First-principles data

Ru2NiCu5 (space group P3m1), (11-20) surface, 3.9 Å film by r²SCAN -> computed band gap 0.00 eV
Mg2PtPd3 (space group Cmmm, #65), (100) face, slab thickness = 8.0 Å by r²SCAN+SOC -> computed band gap 0.00 eV
TiSnPtS6 (space group R3), sheet, 4 layers by HSE06+D3 (remark: doubtful: the cells may differ in a second way, such as a distortion that only some of them made, so their differences needn't come from the stated change) -> computed band gap 1.69 eV
SrSeO3 (strontium selenite) (space group P2_1/m, #11), (100) face, slab thickness = 16.9 Å by HSE12 -> computed band gap 5.51 eV